Simulation summary

monoclinic ytterbium oxyhydroxide by r2SCAN -> elastic constant (C11) 208 GPa, elastic constant (C12) 83.4 GPa, elastic constant (C13) 92.7 GPa, elastic constant (C22) 204 GPa, elastic constant (C23) 60.6 GPa, elastic constant (C33) 218 GPa
Co1 Sc1 Sn2 (Cmcm, #63) by r2SCAN -> magnetisation 0.061 T, spin polarisation at Fermi level 30 %